Simulation summary

crystal	case	theory	remark	result
Si(001)-(2×1)-Cl surface	reaction P(SiH3)3(g) + Cl* → P(SiH3)2* + SiH3Cl(g) (exchange with a surface group; the two bonds swap partners) at a surface Ge atom next to Si, lateral cell area of 2.36 nm²	r2SCAN+rVV10	not checked against measurements	barrier height referenced to the adsorbed state 0.99 eV; transition-state energy relative to the separated reactants 0.68 eV; ΔE‡_rev (adsorbed products) 0.65 eV
Si(110):H (1 H per top Si)	etch step (*Si)SiF3 + HF(g) + HF(g) → *SiH + HF(g) + SiF4(g) (HF breaking the last Si-Si back bond, with a second HF as the proton's relay; once the site has reacted with 2 HF), 1.25 nm² slab model	HSE06-D3(BJ)//r2SCAN+rVV10	r2SCAN+rVV10 missed its lab check on barriers	E_act (adsorbed reactants → TS) 2.01 eV; transition-state energy relative to the separated reactants 1.44 eV